Simulation summary

monoclinic ZrO2 [P2_1/c], O-site F paired with O-site F (FO–FO), charge +1, spin 1/2, on the O site with 3 Zr at a mean 2.09 Å and the O site with 3 Zr at a mean 2.09 Å, about C1 symmetry, nucleus: Zr with 7 O at 2.07 to 2.30 Å, 3.33 Å from the atom with the most spin
functional: r²SCAN on HSE06 geometries
remark: hardly checked against measurements for such a metal; much of the isotropic part may be the PAW potential's error; the isotropic part is numerically unsure by about 3 MHz; the orbital term is left out, and may be large; the isotropic part lacks core polarization; in a test radical the isotropic part was over 25% off the all-electron value
⁹¹Zr isotropic hyperfine coupling constant: 10.4 MHz

the reaction Mo(PhEt)2* → Mo(PhEt)* + PhEt* on Mo(111), PhEt: ethylbenzene
functional: harmonic transition-state theory on r²SCAN+rVV10//rev-vdW-DF2
remark: the same calculation in rev-vdW-DF2 missed its lab check on barriers; an adsorbate's ring lies on the surface, and has nearly left its metal
log10(kf/s⁻¹) at 200 °C: 10.3
log10(kf/s⁻¹) at 300 °C: 10.8
log10(kf/s⁻¹) at 400 °C: 11.1

Si, substitutional Pt atom paired with a substitutional As atom (PtSi–AsSi), N↑ − N↓ equivalent to 1 μB at q = 0 and 2 μB at q = -1
functional: HISS + one-dimensional multiphonon theory with HSE06 coupling
remark: the spin is unsure; such values missed their lab check badly, and real capture can be far faster
σn(T = 300 K) for direct multiphonon capture of an electron at a defect of charge 0: 1.4e-15 cm²

second intermediate in the aqueous cleavage of the B-O bond of B(OH)2-OSi(OH)3 (a cluster model of borosilicate glass) by HF, 4 further explicit waters, etchant at 1 mol/L, associative path; at this point: adduct
functional: B3LYP-D4/C-PCM
d(B–O) for the bond to the leaving group: 1.606 Å
length of the new B-F bond: 1.413 Å
angle between the newly formed bond and the leaving-group bond: 103 degrees

gaseous Sn(hmds)2, name: bis(bis(trimethylsilyl)amido)tin
functional: binary-encounter-Bethe (BEB) theory on G0W0 levels//ωB97X-D3(BJ)
remark: not checked against measurements
electron-impact total ionization cross section (TICS) at 10 eV: 0.748 Å²
electron-impact total ionization cross section (TICS) at 12 eV: 3.11 Å²
electron-impact total ionization cross section (TICS) at 15 eV: 10.0 Å²
electron-impact total ionization cross section (TICS) at 20 eV: 25.2 Å²
electron-impact total ionization cross section (TICS) at 30 eV: 45.4 Å²
electron-impact total ionization cross section (TICS) at 50 eV: 60.1 Å²

a 6-atom Pd cluster on bare rutile TiO2(110), unreacted with the surface
functional: rev-vdW-DF2
remark: the same calculation in r2SCAN+rVV10 missed its lab check; depends on the slab's thickness
energy of the heaped or upright form relative to the flat-lying form: -0.63 eV

2H-WSe2 [P63/mmc], interstitial H, net spin 0 μB at charge +1 and 1 μB at charge 0
functional: HISS
remark: this method missed its lab check
(+/0) defect level above the top of the valence band: 1.09 eV
(+/0) defect level below the bottom of the conduction band: 0.44 eV

loss of H⁺ and H2O from the neutral complex [Hg(C2O4)(H2O)3] to form [Hg(C2O4)(OH)(H2O)]⁻ in water, ligand, in any protonation state: oxalate
functional: ωB97M-V/SMD//B3LYP-D4 with 12 explicit outer waters plus a DLPNO-CCSD(T) correction found without them
remark: the same calculation in ωB97M-V/SMD missed its lab check; the method's mean absolute error on like measurements is 1.9 log units
acid dissociation exponent at 25 °C: 5.3

pre-reaction complex of the gas-phase ligand exchange RhCl(PF3)2 + Al(C2H5)3 → Rh(C2H5)(PF3)2 + Al(C2H5)2Cl, singlet spin state
functional: ωB97X-D3(BJ)
Al–Cl distance (bond formed in the reaction): 3.59 Å
Mayer bond index of the Al-Cl bond that the reaction creates: 0.00

hafnon (HfSiO4), H interstitial defect paired with Si-site B (H_i–B_Si), charge +1, spin 1/2, about C1 symmetry, nucleus: Si with 4 O at 1.62 to 1.63 Å, 3.2 Å from the atom with the most spin
functional: HSE06
integrated spin magnetization in the atom's Voronoi volume: -0.001 electrons

Mg/TiN(100) (single adatom, bare surface)
functional: rev-vdW-DF2
remark: the same calculation in r2SCAN+rVV10 missed its lab check on metal adatoms; the program warned about an electronic state
adsorption energy referenced to the isolated gas-phase atom (negative if bound): -0.614 eV

N3≡Si• dangling bond near the Si3N4/Al0.25Ga0.75N polar-face interfaces, 5.1 Å into the amorphous Si3N4 from interface 2, the N face, (000-1), of Al0.25Ga0.75N against Si3N4, total charge 0, reaction: among the atoms of Si-H + NH3, a step that breaks Si-H, Si-H and N-H and forms Si-H, Si-H and H-N
functional: HSE06 + transition-state theory with a kT/h prefactor
remark: one path at one site in one model; a more direct path may be much lower; not checked against measurements
order of magnitude, log10(k/s⁻¹), of the forward rate with zero-point vibrational energy correction at 125 °C: -9.6
order of magnitude, log10(k/s⁻¹), of the forward rate with zero-point vibrational energy correction at 400 °C: -0.2
common logarithm of the zero-point-corrected back-reaction rate in s⁻¹ at 125 °C: -9.6
common logarithm of the zero-point-corrected back-reaction rate in s⁻¹ at 400 °C: -0.2

gaseous Rh(Me-amd)(C2H4), name: (N,N'-dimethylacetamidinato)(ethylene)rhodium
functional: G0W0@ωB97X-D3(BJ)//ωB97X-D3(BJ)
remark: not checked against measurements
IE of occupied level 13, numbered from the top with degenerate levels merged: 14.8 eV
IE of occupied level 14, numbered from the top with degenerate levels merged: 15.5 eV
IE of occupied level 15, numbered from the top with degenerate levels merged: 16.2 eV
IE of occupied level 16, numbered from the top with degenerate levels merged: 17.3 eV
IE of occupied level 17, numbered from the top with degenerate levels merged: 18.9 eV
IE of occupied level 18, numbered from the top with degenerate levels merged: 21.1 eV

Ge, Pt interstitial defect (Pt_i), neutral point defects, number density 1·10²⁰ cm⁻³
functional: PBEsol (partly with r²SCAN force constants) + T-matrix and Boltzmann transport
remark: the same calculation in r2SCAN missed its lab check; from a small supercell, whose images affect the defect strongly; the host's gap nearly or wholly closes in this functional; rough, as an atom is too loosely held to be harmonic; sensitive to a small gap between the defect's levels
drop in κ_lat at T = 300 K: 55 %
increase in inverse thermal conductivity at 300 K: 25 m K/kW

IrSi [Pnma], vacancy-mediated migration of Mn, Ir sublattice, paired with V_Ir, lattice parameters b < a < c
functional: r²SCAN
remark: not checked against measurements; activation energies built on it missed their lab check
Em along [010]: 2.55 eV
upper-bound activation energy for migration in three dimensions: 3.11 eV
highest transition-state energy among the impurity hops, referenced to the ground-state impurity–vacancy complex: 2.54 eV

a-Ta2O5, reaction Ta-O + CH3OH → Ta-OCH3 + H-O of one molecule with one Ta-O bond, one 1.97 Å bond screened for low saddle-point and product energies, nearest neighbours 6 O for the attacked Ta and 2 Ta for the leaving O, whose bond angle is 171°
functional: rev-vdW-DF2 on r²SCAN+rVV10 geometries
remark: not checked against measurements; a learned potential made the glass; other bonds change too; the search is unsure in glasses with a metal
pre-reaction complex (PRC) formation energy from the free gas molecule and the empty glass host: 0.01 eV

gaseous Zn(OAc), name: (acetato)zinc
functional: binary-encounter-Bethe (BEB) theory on G0W0 levels//ωB97X-D3(BJ)
remark: not checked against measurements
position of the maximum in the electron ionisation cross-section: 93 eV

VN [P-6m2], Mg interstitial defect (Mg_i)
functional: RPBE on r²SCAN geometries
remark: not checked against measurements; a structure wasn't relaxed in its final electronic state
E_sol(Mg) vs. bulk Mg: 10.01 eV

gaseous Ni(acac), name: (acetylacetonato)nickel
functional: G0W0@ωB97X-D3(BJ)//ωB97X-D3(BJ)
remark: not checked against measurements
IE of occupied level 1, numbered from the top with degenerate levels merged: 7.2 eV
IE of occupied level 2, numbered from the top with degenerate levels merged: 7.5 eV
IE of occupied level 3, numbered from the top with degenerate levels merged: 7.7 eV
IE of occupied level 4, numbered from the top with degenerate levels merged: 8.2 eV
IE of occupied level 5, numbered from the top with degenerate levels merged: 8.3 eV
IE of occupied level 6, numbered from the top with degenerate levels merged: 8.3 eV

α-cristobalite SiO2(101) with 4.9 × 10¹⁴ NH2 cm⁻², etch step (*O)3Si(NH2) + HCl(g) → (*O)2SiCl(NH2) + *OH (HCl breaking the Si-O back bond), simulation cell of 1.63 nm²
functional: HSE06-D3(BJ)//r²SCAN+rVV10
remark: the surface is metastable, as it has a lower form
calculated band gap of the thin slab before the reaction step, including surface states: 6.06 eV
slab HOMO energy vs. vacuum before the reaction step: -6.70 eV
E_LUMO − E_vac of the slab before reaction: -0.63 eV
calculated E_gap (thin slab, incl. surface states, TS): 6.06 eV
calculated post-reaction thin-slab bandgap (products adsorbed, surface states included): 5.91 eV

a-Si3N4 with 4.3 NH2/nm² and 4.3 NH/nm², C atom (in a molecule with no bond to the surface; bonded to H, 2 C and Ru; one of 8 alike) of intact adsorbed Ru(EtCp)2, adsorbate coverage of 0.86 per nm²
functional: PBEsol ΔSCF on r²SCAN+rVV10 geometries
remark: not checked against measurements; one small patch, and a learned potential made the glass; the surface is metastable, as it has a lower form
core-level C 1s binding-energy shift (relative to C bonded to H, 2 C and Ru in gaseous Ru(EtCp)2, a mean over 8 such atoms): -0.94 eV

bixbyite Y2O3, vacancy on the O sublattice paired with Y-site Si (VO–SiY), charge 0, spin 1/2, on the Y site with 6 O at a mean 2.28 Å, about C1 symmetry, nucleus: O with 4 Y at 2.24 to 2.31 Å, 3.48 Å from the atom with the most spin
functional: HSE06
remark: this charge is never the stable one
¹⁷O A_iso: -10.8 MHz
anisotropic part b of the ¹⁷O hyperfine interaction (A∥ = a_iso + 2b): -2.83 MHz
¹⁷O nuclear quadrupole coupling e²Qq/h: -0.75 MHz
quadrupole asymmetry parameter: 0.37
integrated spin magnetization in the atom's Voronoi volume: 0.035 electrons
atomic s spin population ρs (PAW sphere): 0.001 electrons

the product complex of the gas-phase protolysis TaCp(CO)4 + HCl → TaCl(CO)4 + CpH, singlet
functional: PBE0-D3(BJ)//ωB97X-D3(BJ)
remark: not checked against measurements
relative enthalpy at 298 K (vs. separated reactants): 21.0 kJ mol⁻¹

corundum (Al2O3), Al-site Nb (NbAl), charge 0, spin 1, about C3 symmetry, nucleus: Nb with 6 O at 2.04 to 2.13 Å, part of the defect and with the most spin
functional: DD-PBE0 on HSE06 geometries
integrated spin magnetization in the atom's Voronoi volume: 1.519 electrons

bare Pt(111), surface Pt atom (bonded to 9 Pt, and to Hf of the adsorbate; 0.1 Å above the adsorbate-free surface's top heavy atom; one of 2 alike) beside the adsorbed product of the step Hf(NMe2)4 → Hf(NMe2)3* + NMe2*, coverage 0.94 per nm²
functional: r²SCAN on r²SCAN+rVV10 geometries
remark: the program warned about the relaxation's electronic state; the product may have lower forms
atoms-in-molecules (AIM) charge on Pt in the ground state: -0.26 e
q_Bader(Pt) with the core hole (hole charge included): -0.16 e

the gas-phase ligand exchange MoBr4 + BCl3 → MoBr3Cl + BBrCl2
functional: ωB97X-D3(BJ)
new Mo–Cl bond length in the first product: 2.22 Å
Mo–Cl Mayer bond order in the first product (new bond): 1.13
partial atomic charge (Hirshfeld) on Mo in product 1: 0.52 e
newly formed B–Br bond distance in product 2: 1.90 Å
MBO of the newly formed B–Br bond in product 2: 1.34
B Hirshfeld charge (product 2): 0.14 e

amorphous In-Ga oxide (In:Ga = 1:5), O atom (of a hydroxyl; neighbours Ga at 1.87 Å (which has 4 O), In at 2.19 Å (5 O); H at 0.999 Å; 1.0 Å from the defect) at interstitial H (charge +1; as a hydroxyl; nearest metals Ga at 2.4 Å, In at 2.6 Å, Ga at 2.7 Å, Ga at 2.9 Å and Ga at 3.0 Å), 1 eV broadening, energy scale calibrated to ZnO's measured peak
functional: r²SCAN with half a core hole
remark: not checked against measurements; a learned potential made the glass
oxygen K-edge photoabsorption cross section at peak 1 of 3: 0.63 Mb
peak absorption cross section at the oxygen K edge (2nd peak out of 3): 1.56 Mb
O K-edge XANES intensity at the top of peak 3 of 3 (as a cross section): 0.43 Mb

bare germanium (001) wafer surface, 2×1 reconstructed, reaction SbH3(g) → SbH2* + H* (dissociative adsorption; SbH2 goes to the Ge atom and H to the Sn atom) at neighbouring atoms of two dimers in one row (bare Ge and bare Sn), A = 2.56 nm² per surface cell
functional: r²SCAN+rVV10
remark: not checked against measurements
reactant adsorption energy (negative if bound): -0.80 eV
ΔE_rxn from the separated reactants to the product: -1.33 eV

the aqueous equilibrium [Sn(H2PO4)(OH)3(H2O)2] ⇌ [Sn(HPO4)(OH)3(H2O)2]⁻ + H⁺, ligand, in any protonation state: phosphate
functional: PBE0-D3(BJ)/SMD//B3LYP-D4 with 12 explicit outer waters
remark: the same calculation in ωB97M-V/SMD missed its lab check; the method's mean absolute error on like measurements is 2.2 log units
acid dissociation exponent at 25 °C: 1.6

gaseous AlMe(NiPr2), name: (diisopropylamido)(methyl)aluminium
functional: binary-encounter-Bethe (BEB) theory on G0W0 levels//ωB97X-D3(BJ)
remark: not checked against measurements
electron-impact total ionization cross section (TICS) at 50 eV: 26.2 Å²
electron-impact total ionization cross section (TICS) at 70 eV: 27.2 Å²
electron-impact total ionization cross section (TICS) at 100 eV: 26.1 Å²
electron-impact total ionization cross section (TICS) at 200 eV: 20.2 Å²
electron-impact total ionization cross section (TICS) at 500 eV: 11.7 Å²
electron-impact total ionization cross section (TICS) at 1000 eV: 7.01 Å²

amorphous In-Ga-Zn oxide (In:Ga:Zn = 5:1:6), Zn atom (bonded to 5 O; 2.47 Å from the defect) at interstitial H (charge +1; as a hydroxyl; nearest metals Zn at 2.5 Å, Zn at 2.5 Å, Zn at 2.5 Å, Zn at 2.6 Å and Zn at 2.8 Å)
functional: r²SCAN
remark: not checked against measurements; a learned potential made the glass; includes a lasting rearrangement of the glass; without the cell's charged background, about 0.2 eV higher per unit of positive charge; with the core hole its sign may differ
initial-state zinc 1s core-electron binding energy minus its mean value in the film without defects: 0.10 eV
Zn 1s binding energy shift in the initial-state approximation, relative to the same atom without the defect: 0.13 eV

Ruddlesden-Popper-type Ba5Hf4O13, stress-free, space group Ccce, the ideal Ruddlesden-Popper cell's axes a ≤ b
functional: LDA
remark: not checked against measurements; its symmetry isn't settled
avg. ∠M–X–M (X = anion linking MX₆ octahedra): 177.3 degrees